First-principles data

Q: What does DD-PBE0 on HSE06 geometries give for an As–vacancy defect pair (As(N)–V(Ga)) in GaN (charge -2, spin 1/2, about Cs symmetry, nucleus: Ga with 4 N at 1.87 to 2.00 Å, 3.93 Å from the atom with the most spin, mean of 2 alike) (remark: the isotropic part lacks core polarization)?
A: The ⁶⁹Ga isotropic hyperfine coupling is -15.6 MHz and the axial hyperfine coupling constant b of ⁶⁹Ga (with A∥ = a + 2b) is 1.19 MHz.

Task: estimate the DFT-HSE06 result for a Cu substitutional on Ga in β-Ga2O3 (charge 0, spin 1, on the Ga site with 6 O at a mean 2.00 Å, about Cs symmetry, nucleus: Ga with 6 O at 1.94 to 2.08 Å, 3.04 Å from the atom with the most spin, mean of 2 alike) (remark: the isotropic part lacks core polarization).
Answer: ⁶⁹Ga isotropic hyperfine coupling -16.9 MHz and axial hyperfine coupling constant b of ⁶⁹Ga (with A∥ = a + 2b) 0.42 MHz

Task: estimate the PBEsol on HSE06 geometries result for Tc on Ga's site in InGaZnO4 [P2/m] (Ga and Zn ordered in rows, charge +2, spin 1, about Cs symmetry, nucleus: Ga with 4 O at 1.85 to 1.90 Å, 3.26 Å from the atom with the most spin) (remark: the isotropic part lacks core polarization).
Answer: ⁶⁹Ga isotropic hyperfine coupling 44.2 MHz and axial hyperfine coupling constant b of ⁶⁹Ga (with A∥ = a + 2b) 1.61 MHz